First-principles data

AgBaS₂ScSe (Cmcm)
functional: HISS
theoretical bandgap energy: 2.3 eV

(010)-oriented double perovskite Ca₂O₆SbSc surface, film thickness 5.6 Å
functional: DFT (LDA)
electron affinity: 3.0 eV

CrPdAgAu (Pmmm)
functional: DFT-r2SCAN
Hill-averaged Poisson ratio: 0.341
polycrystalline longitudinal sound velocity: 4.056 km s⁻¹
transverse wave speed c_T in a polycrystalline solid: 1.991 km s⁻¹
Debye temperature derived from elastic moduli: 263.2 K

AlNTi₂ (P6₃/mmc), Bi_Ti defect, 1 out of 16
functional: N12
energy of substitution: 4.9 eV